DFT results

DFT (r2SCAN) run on In₄₀O₆₀ glass, substitutional P impurity at the In site, mean over sites, Fermi level at the valence band's top, against black P and tetragonal In (remark: the same calculation in HSE06 failed its lab check; a learned potential made the glass; only 1 of 6 sites gave a value) finished: formation energy E^f[X^q] at q = 0 = -0.50 eV
DFT (r2SCAN) run on amorphous Zr2Al2O7, Cr on Al's site, mean over sites, Fermi level at the valence band's top, against bcc Cr and fcc Al (remark: the same calculation in HSE06 failed its lab check; a learned potential made the glass) finished: formation energy E^f[X^q] at q = +3 = 1.10 eV, formation energy E^f[X^q] at q = +2 = 1.10 eV, formation energy E^f[X^q] at q = +1 = 1.47 eV, formation energy E^f[X^q] at q = 0 = 2.64 eV, formation energy E^f[X^q] at q = -1 = 5.80 eV